{"formula": "amorphous In-Ga-O with In:Ga = 1:1", "case": "In atom (bonded to 6 O at 2.09 to 2.24 Å), defect-free, melt-quenched sample 5", "xc": "LAK on r2SCAN geometries", "remark": "such values missed their lab check, which had only other elements; a learned potential made the glass", "¹¹⁵In NQCC (C_Q) [MHz]": -164}